Calculated properties

1. NaNbOH3 [P-1], at p = 9 GPa: DFT-PBE volume per atom 10 Å^3/atom
2. AuAg2CuIn [R3m], at 4 GPa: DFT-PBEsol volume per atom 16 Å^3/atom